Calculated properties

crystal & symmetry & system & method & remark & result \\
\hline
O vacancy with 2 added H atoms near the amorphous HfO2/amorphous InGaZn4O7 interface & - & 0.6 Å into the a-InGaZn4O7 from interface 1 & r²SCAN & one site in one model; a nearby site is lower; a lower state of another sort isn't counted; includes a wider rearrangement of the stack; a lower structure may be missing; not checked against measurements & energy released on binding 2 free H atoms at constant charge +2 5.40 eV; −ΔE for the capture of 2 free H atoms, E_F at the CBM of a-InGaZn4O7 5.40 eV \\
the gas-phase reaction SiCl3(CH2CH2CH3) + cyclo[OSiH2OSiH2OSiH2] → SiCl2(CH2CH2CH3)(OSiH2OSiH2OSiH2Cl) & - & second reactant: a molecular model of a siloxane ring of three Si; surface modeled: silica & transition-state theory with Eckart tunneling on ωB97M-V//ωB97X-D3(BJ) & not checked against measurements; part of the path wasn't followed, so the barrier may be higher & log10(k_∞/k_coll) at 100 °C -22.2; log10(k_∞/k_coll) at 200 °C -18.8; log10(k_∞/k_coll) at 300 °C -16.6; log10(k_∞/k_coll) at 400 °C -15.0 \\
dissociative attachment of a free electron to RhF(CO)3 (gas phase, products Rh(CO)3⁻ and F) & - & - & PBE0-D3(BJ)//ωB97X-D3(BJ) & not checked against measurements & thermochemical threshold at 0 K 1.82 eV \\
hydroxyl-terminated α-Al2O3(0001) (bridging OH, 15.3 nm⁻²) & - & ordered monolayer of the silanetriol C8H20O3Si (O-H* + R-Si(OH)3 → O-Si(OH)2R* + H2O, R = octyl), packing density 5.11 molecules/nm², 1 per supercell & rev-vdW-DF2 & not checked against measurements; the silanes aren't cross-linked & reaction energy per molecule relative to the uncoated surface and gas-phase molecules (negative = favorable) -0.57 eV; SAM formation energy per area vs the unfunctionalized surface and gas-phase precursor (favorable when negative) -2.9 eV/nm² \\
isolated neutral Mn–Ru atom pair & - & energies in the center-of-mass system, collision at zero impact parameter, lowest state found & scalar-relativistic r2SCAN & not checked against measurements & r_min(E = 1000 eV) 0.598 Å; r_min(E = 3000 eV) 0.4172 Å \\
alpha-germanium monoselenide & - & point defect Ni_Ge & HSE & this method missed its lab check & highest stable defect charge state 0.00 e; lowest stable defect charge state -1 e \\
AlN(0001) with three NH2 and one NH3 per four surface Al atoms & - & reaction N-H* + Ru(EtCp)(dmpd) → N-Ru(dmpd)* + EtCpH (Ru(EtCp)(dmpd) = (2,4-dimethylpentadienyl)(ethylcyclopentadienyl)ruthenium), slab cell with a surface area of 1.00 nm² & r2SCAN+rVV10 & crowded by its periodic images; the polar slab has an unscreened field & d_TS(H–C) of the bond formed in the reaction 1.08 Å; d_TS(Ru–N) of the bond formed in the reaction 2.39 Å; d_TS(N–H) of the bond cleaved in the reaction 2.74 Å; lower bound on the imaginary frequency of the transition state 107 1/cm \\
RuI on Ru(0001) & - & - & rev-vdW-DF2 & a pose with a barely broken bond is lower; some starts fell apart, so it may be short-lived & total net Bader charge summed over the adsorbate atoms -0.20 e; adsorbate-induced work function change, one adsorbate per 1.02 nm² -0.28 eV; harmonic ν_max of the adsorbate 205 1/cm \\
O_i in a-In-Ga-O (In:Ga = 1:1) & - & charge -2, as an oxide ion, with O bonded to Ga at 1.93 Å, Ga at 2.03 Å, In at 2.17 Å, In at 2.32 Å & r²SCAN & a learned potential made the glass & highest harmonic LVM wavenumber of the defect in a rigid host 528 1/cm; Bader charge on that O atom -1.31 e \\
tetragonal (P42/nmc) HfO2 with Dy on 12.5% of the cation sites and compensating vacancies on 3.12% of the O sites & - & stress-free, one quasi-random Hf28Dy4O62 cell & HSE & not checked against measurements; the tetragonal cell is distorted, and is tetragonal only on average; the cell is held, and may deform if free & mean electronic dielectric constant 4.35 \\
diamond (carbon) & - & point defect H_i, M_tot = 1 μ_B at q = 0, M_tot = 0 μ_B at q = -1 & HSE & such barriers missed their lab check, and real ones can be far lower & classical electron trapping barrier from configuration-coordinate potential energy curves, defect charge 0 before capture 2.38 eV \\
substitutional Si at the Al site in an amorphous Al2O3 stack between TiN(001) electrodes & - & 3.0 Å off the electrode's outermost plane at interface 1, site: 4 O, 8.6×10¹³ per cm² & HSE & one site in one model; includes a wider rearrangement of the stack; a hybrid's energy for a metal is a doubtful reference; not checked against measurements & formation energy at the electrode's Fermi level (against Si and fcc Al) 2.47 eV \\
Ti5Si3 & P63/mcm & interstitial O, under 1 bar of O2, if no compound forms & r²SCAN & not checked against measurements; beyond the dilute limit, so only a formal value & log10 of the oxygen solubility (atoms per host atom) at 100 °C 71.6; log10 of the oxygen solubility (atoms per host atom) at 400 °C 37.3; log10 of the oxygen solubility (atoms per host atom) at 800 °C 21.5 \\
O-vacancy defect near the SiO2–4H-SiC(11-20) interface & - & 3.1 Å into the amorphous SiO2 from interface 1, at a site bonded to 2 Si, Fermi level at the VBM of 4H-SiC, against O2 molecules & HISS & one site in one model; not checked against measurements & E_form(q = 0) 5.46 eV \\
gaseous PhCF3 & - & name: trifluoromethylbenzene & PBE0-D3(BJ)//ωB97X-D3(BJ) & - & vertical IE 9.73 eV; adiabatic ionisation energy 9.48 eV \\
freestanding (100)-oriented antipolar Pbca HfO2 thin film with a thickness of 3 cation layers & - & Miller indices referred to a 10.0 × 5.2 × 5.0 Å cell, clean surface & r2SCAN+rVV10 & not checked against measurements; it may have no barrier to the lower form; only metastable & γ_surf (mean of both faces) 2.7 J/m2; relative energy ΔE referenced to monoclinic P21/c bulk 1497.0 meV per cation; relative energy (vs. this slab's lowest-energy structure found) 443 meV per cation; absolute difference in E_vac between the top and bottom surfaces 0.25 eV \\
am-SiO2 with a surface concentration of 4.1 Si-CH3 moieties per nm² & - & Cl atom (in ClF, which has no bond to the surface; bonded to F) of reacted ClF3 (split into ClF (with no bond to the surface), CH3F (with CH3 from the slab, with no bond to the surface) and F (on Si)), adsorbed at an areal density of 0.69/nm² & r2SCAN ΔSCF on r2SCAN+rVV10 geometries & its lab check passed, but had no case like this; one small patch, and a learned potential made the glass; other products may be lower; less sure, as electrons probably drifted into a level that the hole pulls down; a charge-transfer final state, so the main line may lie higher & Cl 2p3/2 BE (vs. E_vac of the adsorbate-free surface, one-point calibration to experiment) 206.63 eV \\
bixbyite indium sesquioxide & - & point defect S_O, charge +3, spin 1/2, about C1 symmetry, nucleus: O with 4 In at 2.07 to 2.31 Å, 3.26 Å from the atom with the most spin & HSE & this charge is never the stable one & ¹⁷O hyperfine coupling (A_xx + A_yy + A_zz)/3 -5.74 MHz; uniaxial hyperfine constant b of the oxygen-17 nucleus (A∥ = a + 2b) -9.66 MHz; oxygen-17 quadrupole coupling constant (QCC) -1.85 MHz; asymmetry of the EFG tensor 0.50; integrated spin magnetization in the atom's Voronoi volume 0.056 electrons; integrated s spin density inside the atomic PAW sphere 0.001 electrons \\
amorphous In-Ga oxide (In:Ga = 3:1) & - & O atom (neighbours In at 2.12 Å (which has 5 O), In at 2.15 Å (6 O), In at 2.31 Å (5 O), In at 2.33 Å (5 O); 2.76 Å from the defect) at an O vacancy holding one H (charge +1; as H on metal; the missing O was bonded to 3 In and 1 Ga; nearest metals In at 2.0 Å, In at 2.2 Å, In at 2.3 Å, Ga at 2.9 Å and In at 3.7 Å) & r²SCAN & such values missed their lab check; a learned potential made the glass & C_Q (e²qQ/h) of ¹⁷O 2.64 MHz; asymmetry η_Q of the quadrupole coupling tensor 0.63 \\
H (interstitial) at the (111) Al3Sc // (0001) Ti coincidence interface & - & one impurity atom per 0.87 nm², near-coincidence match of 1:4 surface cells, in-plane rotation 0°, misfit accommodated by straining the titanium -1.6% and -1.6% & GGA-PBEsol & not checked against measurements; an idealized interface, with no sites tried inside the Ti & energy of the solute at its most stable segregation site minus that at an interstitial site in bulk Al3Sc -1.34 eV \\
reaction 2 Ru(EtCp)2(g) + 3 SiH2I2(g) → Ru2Si3(s) + 4 cyclo[C(CHCH3)CHCHCHCH](g) + 5 H2(g) + 3 I2(g) & - & - & RPBE//rev-vdW-DF2 & this method missed its lab check, putting depositions too far uphill & electronic energy change of the reaction, ΔE 5.06 eV; ΔG at 200 °C with each gas at 1 bar -0.27 eV; ΔG at 300 °C with each gas at 1 bar -1.23 eV; ΔG at 400 °C with each gas at 1 bar -2.19 eV \\
reaction Mo(C6H6)2(g) + 4 O3(g) → Mo(s) + C6H6(g) + 6 CO2(g) + 3 H2(g) & - & - & ωB97M(2) with measured sublimation enthalpies & the same calculation in ωB97M-V missed its lab check & reaction enthalpy ΔH at T = 298 K -33.59 eV \\
isolated neutral O–O atom pair & - & most stable electronic state found, E = 0 for the dissociated atoms & scalar-relativistic Hartree-Fock & not checked against measurements; the basis may hold a barely bound electron too tightly & interatomic potential energy U(r) at r = 0.7 Å 39.52 eV \\
originally bare (10-10) face of wurtzite-type ZnO after uptake of 4.5 HBr molecules per square nanometer & - & A = 1.34 nm² per surface cell & r2SCAN+rVV10 & from a provisional projection & initial mean ICOHP of intact Zn–O backbonds, surface Zn later bonded to 1 added Br -2.41 eV; ICOHP_avg,after of retained Zn–O back bonds for surface Zn coordinated by 1 added Br -1.87 eV \\